Simulation summary

Formula  Space group  Theory  Remark  Result
Na3H2F  Immm  r2SCAN meta-GGA  -  orientationally averaged effective hole mass (harmonic average) 1.732 m₀
Au3Rb2CsBr6  C2/m  r2SCAN meta-GGA  doubtful  orientationally averaged effective hole mass (harmonic average) 1.819 m₀
SnSrSe2  Cm  r2SCAN meta-GGA  -  orientationally averaged effective hole mass (harmonic average) 0.157 m₀
InKS  P21/m  r2SCAN meta-GGA  -  orientationally averaged effective hole mass (harmonic average) 0.609 m₀
Cd2HgSe2Te  Cm  EV93  -  orientationally averaged effective hole mass (harmonic average) 0.180 m₀
PbLiBr3  P21/m  r2SCAN+rVV10  -  orientationally averaged effective hole mass (harmonic average) 2.218 m₀
Zn6CdPbSe8  P-42m  r2SCAN meta-GGA  -  orientationally averaged effective hole mass (harmonic average) 0.727 m₀
Zn4SeTe3  Amm2  TASK  -  orientationally averaged effective hole mass (harmonic average) 0.292 m₀
CdB2O4  Cccm  r2SCAN meta-GGA  doubtful  orientationally averaged effective hole mass (harmonic average) 1.729 m₀
AuGaS2  R-3m  DFT-LDA  -  orientationally averaged effective hole mass (harmonic average) 0.520 m₀; shear modulus (VRH average) 23.77 GPa; modulus of elasticity (Hill average) 65.55 GPa; elastic constant C11 109.7 GPa; elastic constant C12 46.67 GPa
HgZn4S3Te2  Imm2  r2SCAN meta-GGA  -  orientationally averaged effective hole mass (harmonic average) 0.499 m₀
Mg3CaH4N4  P2  AM05  doubtful  orientationally averaged effective hole mass (harmonic average) 1.872 m₀
KSnSeS2  P1  r2SCAN+D3(BJ)  -  orientationally averaged effective hole mass (harmonic average) 1.572 m₀; alloy formation enthalpy from the P-1 parent compounds KSnS3 and KSnSe3 11.39 meV/atom
In3Os  P42/mnm  DFT-LDA  -  orientationally averaged effective hole mass (harmonic average) 0.353 m₀
PtNa2I2Br4  P-1  rVV10  doubtful  orientationally averaged effective hole mass (harmonic average) 0.768 m₀
Au3La3SbP2H3  R3  PBEsol+D3(BJ)  doubtful: the gap is so narrow that the bands may be inverted  orientationally averaged effective hole mass (harmonic average) 0.298 m₀
Nb2Pb2O7  Cmc21  r2SCAN meta-GGA  -  orientationally averaged effective hole mass (harmonic average) 1.628 m₀
PtPd2K2Te4  C2/m  DFT (PBEsol)  doubtful: the gap is so narrow that the bands may be inverted  orientationally averaged effective hole mass (harmonic average) 0.293 m₀
ScGaK2O4  P2/m  HISS+SOC  doubtful  orientationally averaged effective hole mass (harmonic average) 1.308 m₀
ZnAg2SiTe4  I-42m  r2SCAN meta-GGA  -  orientationally averaged effective hole mass (harmonic average) 0.187 m₀
Sc2O2Se  P-3m1  vdW-DF3-opt2  -  orientationally averaged effective hole mass (harmonic average) 0.471 m₀; shear modulus (VRH average) 73.89 GPa; modulus of elasticity (Hill average) 187.3 GPa; elastic constant C11 220.2 GPa; elastic constant C12 93.57 GPa
Sc2LaCs3S6  Cm  DFT-LDA  doubtful  orientationally averaged effective hole mass (harmonic average) 0.675 m₀
InSrGeH  P3m1  DFT (PBEsol)  -  orientationally averaged effective hole mass (harmonic average) 1.265 m₀
Ba4H4ICl3  I4mm  r2SCAN meta-GGA  -  orientationally averaged effective hole mass (harmonic average) 1.109 m₀
Ga2Ba3O6  I4/mmm  mBJ  -  orientationally averaged effective hole mass (harmonic average) 1.374 m₀
Li2KSeCl  I4mm  LAK  -  orientationally averaged effective hole mass (harmonic average) 1.639 m₀
Pt2Hf3SSe9  P3m1  r2SCAN+rVV10  -  orientationally averaged effective hole mass (harmonic average) 0.810 m₀
InSeF  C2/m  DFT-LDA  -  orientationally averaged effective hole mass (harmonic average) 0.622 m₀
InKFr2H2F4  I4/mmm  DFT (PBEsol)  doubtful  orientationally averaged effective hole mass (harmonic average) 6.236 m₀
HfAg2Se3  Imm2  DFT (PBEsol)  doubtful  orientationally averaged effective hole mass (harmonic average) 0.440 m₀
GaPOSeS2  P1  TASK  doubtful  orientationally averaged effective hole mass (harmonic average) 1.458 m₀
ordered Zn0.5Cd0.5Cl2  P2221  r2SCAN meta-GGA  doubtful  orientationally averaged effective hole mass (harmonic average) 1.271 m₀